First-principles data

HSE06 run on tetragonal ordered CeNBr0.5Cl0.5 [P4mm] finished: ΔE_f = -1.81 eV atom⁻¹
r²SCAN run on L12 TiAl3 finished: ΔE_f = -0.41 eV atom⁻¹ [expt.: TiAl3 (I4/mmm): formation enthalpy -34 kcal/mol]
r²SCAN run on NaCuH2 [I-42d] finished: ΔE_f = -0.13 eV atom⁻¹
r²SCAN run on Sr3MgNb2O9 [P-3c1] finished: ΔE_f = -3.22 eV atom⁻¹
r2SCAN+rVV10 run on monoclinic CuTaTe2 [P21/m] finished: ΔE_f = -0.29 eV atom⁻¹
r2SCAN+rVV10 run on monoclinic TlAlSi2As4 [C2/m] finished: ΔE_f = -0.18 eV atom⁻¹
r²SCAN run on orthorhombic Hg2GeO4 [Fddd] finished: ΔE_f = -1.01 eV atom⁻¹
r²SCAN run on Bi2ScO4Br [P4/mmm] finished: ΔE_f = -2.07 eV atom⁻¹
r²SCAN run on cubic ThRh3B [Pm-3m] finished: ΔE_f = -0.93 eV atom⁻¹
r²SCAN run on orthorhombic CsIr2Si2 [Fddd] finished: ΔE_f = -0.40 eV atom⁻¹
r²SCAN run on Th2Sb2N [P-3m1] finished: ΔE_f = -0.73 eV atom⁻¹
r²SCAN run on tetragonal Ti2CuHg [P4mm] finished: ΔE_f = -0.09 eV atom⁻¹
r²SCAN run on hexagonal Ti3PtC2 [P63/mmc] finished: ΔE_f = -0.96 eV atom⁻¹
PBEsol run on orthorhombic ZnAl2Te4 [Pmn21] finished: ΔE_f = -0.40 eV atom⁻¹
r²SCAN run on Hf2CuSb3 [P-4m2] finished: ΔE_f = -0.40 eV atom⁻¹
r²SCAN run on Hf2Nb3Ge4 [Pnma] finished: ΔE_f = -0.69 eV atom⁻¹
r²SCAN run on tetragonal MoGeSi [P4/nmm] finished: ΔE_f = -0.27 eV atom⁻¹
r²SCAN run on rhombohedral Sc6TeO12 [R-3] finished: ΔE_f = -3.33 eV atom⁻¹
r2SCAN+rVV10 run on ferroelectric Sn2P2S6 finished: ΔE_f = -0.43 eV atom⁻¹
r²SCAN run on Mg5Cu3Sb5 [Imm2] finished: ΔE_f = -0.34 eV atom⁻¹
r²SCAN run on ThAuSi [P-6m2] finished: ΔE_f = -0.85 eV atom⁻¹
r²SCAN run on rhombohedral RbYO2 [R-3m] finished: ΔE_f = -2.96 eV atom⁻¹
r2SCAN+D4 run on rhombohedral Ag2HfBr6 [R-3] finished: ΔE_f = -1.08 eV atom⁻¹
r2SCAN+rVV10 run on rhombohedral PbTi2SnO6 [R-3] finished: ΔE_f = -2.57 eV atom⁻¹